Computed values

| crystal | system | theory | remark | position of the +3/+2 charge transition level relative to the valence-band maximum of 4H-SiC [eV] |
|---|---|---|---|---|
| Si vacancy with added 3 H near the interface of nitrided SiO2 on 4H-SiC(11-20) | distance 2.2 Å from interface 1 into 4H-SiC | HSE06 | one site in one model; a metastable level; the defect moves or rebonds away from this site; includes a wider rearrangement of the stack; its depth differs with its charge; this method missed its lab check | 0.51 |